Calculated properties

According to transition-state theory on r2SCAN+rVV10, tetrakis(dimethylamido)hafnium adsorbed on a full inhibitor layer of 1-hexene (bound by BuCHCH2 → C6H11* + ½ H2; 4.4 per nm²) on bare Ru(0001) (1.57 nm² cell, gas at 10 Pa) (remark: not checked against measurements; with estimated vibrations) has a log10(equilibrium coverage) of the molecularly adsorbed species at 250 °C, as a fraction of sites and with reactions neglected of -9.1.
According to r2SCAN+rVV10, the reaction Mo(NtBu)2(NMe2)* + H2 → MoH(NtBu)2* + HNMe2 on O-bound bis(tert-butylimido)(dimethylamido)molybdenum fragment from the reaction of Mo(NtBu)2(NMe2)2 with surface O-H (byproduct HNMe2) on amorphous Ta₂O₅ having 4.7 OH per nm² (1.27 nm² supercell) (remark: one patch of a glass that a learned potential made; the reference surface relaxed to a lower form; the slab has a lower form) has a dTS(H–N) of the bond formed in the reaction of 1.50 Å, a dTS(Mo–H) of the bond formed in the reaction of 1.90 Å, an interatomic H–H distance at the TS for a bond that breaks of 0.95 Å, a Mo–N separation at the saddle point for the bond that breaks of 2.11 Å, a TS imaginary frequency (lower bound) of 1113 1/cm and a zero-point energy correction to the transition-state energy relative to the separated reactants of 0.12 eV.
According to transition-state theory on r2SCAN+rVV10, the reaction C2H3O2* → C2H2O + HO* at a full inhibitor layer of acetic acid (bound by AcOH → C2H3O2* + ½ H2; 7.2 per nm²) on pristine Pt(111) (1.67 nm² supercell) (remark: this method missed its lab check on layers' densities and losses; a higher saddle may lie on the way; faster ways of decomposing weren't searched; other bonds change too; the product can fall back, so it assumes a further step that takes 1 s; the products may lie far above their lowest places; the saddle may be that of another motion; with estimated vibrations) has a lg(r_net / s⁻¹) per site, competing pathways excluded, T = 150 °C of -28.4, a lg(r_net / s⁻¹) per site, competing pathways excluded, T = 250 °C of -20.6, a lg(r_net / s⁻¹) per site, competing pathways excluded, T = 350 °C of -17.0 and a lg(r_net / s⁻¹) per site, competing pathways excluded, T = 450 °C of -14.6.
According to transition-state theory on optB88-vdW//r2SCAN+rVV10, tricarbonyl(trimethylenemethane)ruthenium adsorbed on a full inhibitor layer of diethyl sulfide (bound by Et2S → C2H5S* + C2H5*; 2.2 per nm²) on bare TiN(100) (1.78 nm² cell) (remark: not checked against measurements; with estimated vibrations) has an activation energy for molecular desorption from the Arrhenius equation at 250 °C of 1.06 eV, a decadic logarithm of the molecular desorption rate constant in s⁻¹ at 150 °C of 6.8, a decadic logarithm of the molecular desorption rate constant in s⁻¹ at 250 °C of 9.2 and a decadic logarithm of the molecular desorption rate constant in s⁻¹ at 350 °C of 10.8.
According to transition-state theory on r2SCAN+rVV10, the reaction MoO2Cl2 → MoOCl2* + O* at a full inhibitor layer of butanethiol (bound by BuSH → C4H9S* + ½ H2; 6.1 per nm²) on pristine W(110) (lateral cell area 1.48 nm², under 10 Pa of gas) (remark: not checked against measurements; from a constrained structure, not a true saddle; the adsorbed precursor is ionized, so this holds only at about one per cell; the inhibitors move aside, over an unknown barrier; the top may be a constrained point on the way into the layer; with estimated vibrations) has a lg(r_net / s⁻¹) per site, competing pathways excluded, T = 250 °C of -19.6, a lg(r_net / s⁻¹) per site, competing pathways excluded, T = 400 °C of -15.3 and a lg(r_net / s⁻¹) per site, competing pathways excluded, T = 550 °C of -12.6.
At the rev-vdW-DF2//r2SCAN+rVV10 level, bis(ethylcyclopentadienyl)ruthenium adsorbed on a full inhibitor layer of (dimethylamino)dimethyl(octyl)silane (bound by SiMe2(nOct)(NMe2) + H* → SiC10H23* + C2H7N; 2.8 per nm²) on amorphous SiO₂ film surface with an areal OH density of 4.1/nm² (1.45 nm² supercell) (remark: not checked against measurements; one patch of a glass that a learned potential made; the slab has a lower form) shows a molecular adsorption energy (negative if bound) of -1.05 eV.
According to r2SCAN+rVV10, H2O adsorbed on a full inhibitor layer of acetic acid (bound by AcOH → C2H3O2* + ½ H2; 6.8 per nm²) on pristine Co(0001) (1.47 nm² supercell) has a shortest adsorbate–surface H–O distance (H of the adsorbate, O of the surface) of 1.74 Å and a Bader charge of the adsorbate of -0.03 e.
According to transition-state theory on optB88-vdW//r2SCAN+rVV10, bis(acetylacetonato)dicarbonylruthenium adsorbed on pristine Cu(111) (lateral cell area 1.48 nm², under 10 Pa of gas) (remark: not checked against measurements; the adsorbed molecule has a nearly broken bond) has a log10(equilibrium coverage) of the molecularly adsorbed species at 250 °C, as a fraction of sites and with reactions neglected of -1.4.
At the transition-state theory on optB88-vdW//r2SCAN+rVV10 level, H2 adsorbed on amorphous HfO₂ with 6.7 OH per nm², functionalized through O-H* + Ru(cymene)(chd) → O-Ru(cymene)(chd·H)*, chd = cyclohexadiene (lateral cell area 1.19 nm², under 10 Pa of gas) (remark: not checked against measurements; one patch of a glass that a learned potential made) shows a log10(equilibrium coverage) of the molecularly adsorbed species at 250 °C, as a fraction of sites and with reactions neglected of -7.7.
At the transition-state theory on optB88-vdW//r2SCAN+rVV10 level, MoO2Cl2 adsorbed on a full inhibitor layer of (dimethylamino)trimethylsilane (bound by SiMe3(NMe2) → SiC3H9* + C2H6N*; 1.1 per nm²) on Mo(110), with half a layer of O in threefold hollows (2×1) (1.82 nm² cell) (remark: not checked against measurements; the inhibitors move aside, over an unknown barrier; with estimated vibrations) shows an activation energy for molecular desorption from the Arrhenius equation at 400 °C of 2.10 eV, a decadic logarithm of the molecular desorption rate constant in s⁻¹ at 250 °C of -2.4, a decadic logarithm of the molecular desorption rate constant in s⁻¹ at 400 °C of 2.1 and a decadic logarithm of the molecular desorption rate constant in s⁻¹ at 550 °C of 5.0.
According to transition-state theory on rev-vdW-DF2//r2SCAN+rVV10, the reaction Ru(C6H6)(chd) → C12H13Ru* + H* (by C-H scission, on the surface's metal atoms; Ru(C6H6)(chd) = (benzene)(1,3-cyclohexadiene)ruthenium) on distorted bare cubic TaN(100) surface (lateral cell area 1.54 nm², under 10 Pa of gas) (remark: this method missed its lab check on sticking probabilities; a higher saddle may lie on the way; a lower path may exist; a structure isn't fully relaxed; assumes that the H is carried off; crowded by its periodic images; its electronic state is in doubt; the adsorbed molecule has a nearly broken bond; the ideal slab's distortion is peculiar to this cell) has a lg(r_net / s⁻¹) per site, competing pathways excluded, T = 150 °C of -3.4, a lg(r_net / s⁻¹) per site, competing pathways excluded, T = 250 °C of 0.1, a lg(r_net / s⁻¹) per site, competing pathways excluded, T = 350 °C of 2.5 and a lg(r_net / s⁻¹) per site, competing pathways excluded, T = 450 °C of 3.9.
According to transition-state theory on rev-vdW-DF2//r2SCAN+rVV10, the reaction Ru(EtCp)2 → C14H17Ru* + H* (by C-H scission; Ru(EtCp)2 = bis(ethylcyclopentadienyl)ruthenium) at a full inhibitor layer of butanethiol (bound by BuSH → C4H9S* + ½ H2; 6.5 per nm²) on NiAl(110) (clean surface) (lateral cell area 0.92 nm², under 10 Pa of gas) (remark: not checked against measurements; a surface atom is drawn up, over an unknown barrier; an inhibitor lifts off the surface, over an unknown barrier; from a constrained structure, not a true saddle; includes a rearrangement of the surface; its electronic state is in doubt; with estimated vibrations) has a log10 of the reactive sticking coefficient at 250 °C of -30.0.